Within r²SCAN+rVV10, K2AgAs [Cmcm] is found to have a shear modulus μ of 13 GPa and an E of 33 GPa.
Fe3Co4Si [Im-3m] was studied in r2SCAN, where its largest site-resolved magnetic moment equals 3.10 μB, its saturation magnetization equals 2.02 T, its absolute spin polarisation at the Fermi level equals 8 % and its energy gain of the FM state over the most stable alternative spin configuration equals 197 meV per magnetic atom.
Within PBE, Mn3FeP4 [R3] is found to have a largest site-resolved magnetic moment of 0.36 μB, a saturation magnetization of 0.13 T, an absolute spin polarisation at the Fermi level of 100 % and an energy gain of the FM state over the most stable alternative spin configuration of 3 meV per magnetic atom.
Cs2NiFeO4 [I-4] was studied in r²SCAN+U, where its formation energy from the elements equals -1.38 eV/atom.
Within r²SCAN+rVV10, GdIrSn [P-62m] is found to have a formation energy from the elements of -0.89 eV/atom.
CoCrBr4 [P21212] was studied in a test of r²SCAN+U+rVV10's magnetic order (no splitting calculated), where its average altermagnetic spin splitting (HSE06) equals 0.000 eV.
Within r2SCAN, K5V4Mo7O31 [Amm2] is found to have a formation energy from the elements of -2.25 eV/atom.
Within LDA, HgPd(CN)2 [Imm2] is found to have a formation energy from the elements of 0.51 eV/atom.
Within HSE06, Li2SrP4O12 [P1] is found to have a magnetization M of 0.00 Bohr magnetons per atom.
Within r2SCAN, Sr4Ni2Ti2O11 [I4/mmm] is found to have a calculated Eg^dir of 1.18 eV.
(NO2)CoNF4 [Cm] was studied in r²SCAN+U+rVV10, where its calculated VBM–CBM gap equals 1.47 eV.
Within r2SCAN, ZrRe4B4 [P42/n] is found to have a magnetization M of 0.00 Bohr magnetons per atom.
cesium tellurite (Cs2TeO3) [P321] was studied in HSE06, where its calculated Eg^dir equals 4.86 eV.
Within HSE06, KEuMn2O6 [P4/mmm] is found to have an average volume per atom of 10.6 Å³ per atom.
RbMoN2 [R-3m] was studied in PBE, where its largest site-resolved magnetic moment equals 0.40 μB, its saturation magnetization equals 0.00 T, its absolute spin polarisation at the Fermi level equals 0.0 % and its energy gain of the FM state over the most stable alternative spin configuration equals -1 meV per magnetic atom.
RbCoCl4 [C2/c] was studied in r²SCAN+U+rVV10, where its magnetization M equals 0.33 Bohr magnetons per atom.